Computed values

- selenium-doped 2H-MoTe2 (P63/mmc) at a doping concentration of 1.6×10²¹ cm⁻³ (6.25% of Te sites), layered bulk crystal, periodic neutral dopants, pristine r2SCAN+rVV10 cell, no SOC: TASK on r2SCAN+rVV10 geometries (remark: not checked against measurements) doping-induced valence band edge shift (aligned at the host cores) 0.021 eV, spectral weight retained by the valence band edge 98 %, Se share of the VB edge 2.3 %
- baddeleyite-type HfO2, Vac_O–Y_Hf pair, lowest-energy configuration for each charge state: r²SCAN (remark: not checked against measurements) relaxation volume of the defect with charge 0 4.7 Å³
- amorphous InGaO_x (In/Ga = 2/1), In atom (with a share of the trapped electrons; neighbours O at 2.16, 2.19, 2.26, 2.29 and 2.35 Å; nearest metal In at 2.75 Å; 2.08 Å from the defect) at an O vacancy (charge 0; the missing O was bonded to 4 In; nearest metals In at 1.8 Å, In at 2.1 Å, In at 2.3 Å, In at 2.7 Å and Ga at 3.7 Å): r²SCAN (remark: a learned potential made the glass) number of s electrons gained within the atom's sphere on introducing the defect 0.10
- BN (No. 216), B recoil, single 97.2 eV recoil along [-1 0.15 0.55] in a 184-atom cell at 0 K, 4-fold N coordination, launched 46° from the vector to a bonded neighbour, initial line of flight passing 0.7 Å from the N atom 2.9 Å ahead: r2SCAN molecular dynamics number of surviving B vacancies 0.00, number of surviving N vacancies 1, final count of defect atoms (interstitials + shifted atoms + antisites) 2, number of same-species replacements 2, final PKA distance d_final from its starting site 2.5 angstrom
- NH2_ad on the molybdenum (321) facet already bearing Cp ligands at a surface density of 2.4 nm⁻², lateral cell area: 1.67 nm²: RPBE//rev-vdW-DF2 (remark: the same calculation in rev-vdW-DF2 missed its lab check on clean surfaces; the layer rearranges into a lower form than its reference) E_f (vs. NH3(g), H2(g)) -0.88 eV
- amorphous InGaO_x (In/Ga = 1/2), O atom (bonded to 2 In and 2 Ga; 3.03 Å from the defect) at an O vacancy (charge +2; the missing O was bonded to 2 Ga; nearest metals Ga at 1.9 Å, Ga at 2.7 Å, Ga at 2.8 Å, In at 2.8 Å and Ga at 3.1 Å): r²SCAN (remark: not checked against measurements; a learned potential made the glass; without the cell's charged background, about 0.2 eV higher per unit of positive charge; with the core hole its sign may differ) O 1s BE shift (initial state only) vs. mean O BE of the defect-free film 0.21 eV, initial-state chemical shift of the O 1s XPS binding energy from the same atom's defect-free value 0.09 eV
- the second intermediate in the aqueous cleavage of the Si-O bond of Si(OSiH3)2(O⁻)-OSiH3 (a cluster model of SiO2 in an alkali) by HF with H3O⁺, 3 further explicit waters, etchant at 1 mol/L, its parts already together, associative path; at this point: adduct: B3LYP-D4/C-PCM Si–O(leaving group) distance 1.867 angstrom, new Si–F bond length 1.708 angstrom, angle between the newly bound group and the leaving group at the reaction center 177 degrees
- V_O near an interface of Hf0.5Zr0.5O2/SiO2/Si(001), 1.1 Å into the amorphous Hf0.5Zr0.5O2 from interface 2, the first interface of SiO2 with Hf0.5Zr0.5O2, at a site bonded to 1 Hf + 2 Zr: HSE06 (remark: one site in one model; a metastable level; not converged with the cell's size; a lower structure may be missing; this method missed its lab check; includes rebonding) configuration coordinate displacement ΔQ for the +2/+1 transition 10.8 amu^½ Å